First-principles data

HSE06+D3(BJ) run on WMo2VS8 in P-6m2, neutral sulfur monovacancy (site 4 of 4), 36-atom cell finished: density of states within about 0.4 eV of the Fermi level = 0.030 states/eV per atom, spin polarisation near the Fermi level = -72.92 %, net spin moment of the cell = 0.999 μB, largest spin moment on one atom = 0.298 μB
DFT-r2SCAN run on Nb2VGa3F18 in P-1 (remark: doubtful) finished: hole mass (harmonic mean over directions) = 1.051 m_e
vdW-DF3-opt2 run on BaAg4Sb2 in P42/mnm, (100) facet, 4.2 Å film finished: density of states within about 0.2 eV of the Fermi level = 0.304 states/eV per atom
DFT-PBEsol run on Ba3ScTi2O9 in P-3m1 finished: magnetic moment = 0.04 μB/atom
r2SCAN+SOC run on CaLaZn in I4mm, (100) facet, 7.2 Å film finished: work function = 2.87 eV
DFT-HSE06 run on Sc6BiSe3 in P21/m (remark: doubtful: it includes the strain energy of another functional's geometry) finished: formation energy = -1.19 eV/atom
WC run on La2Cu3ZnSn4 in P-4m2 finished: volume = 21.2 Å³/atom
DFT-HSE06 run on In7As6Sb in P1, substitutional sulfur impurity at the arsenic site (site 5 of 6), 1 in 12 finished: calculated gap between filled and empty levels = 0.000 eV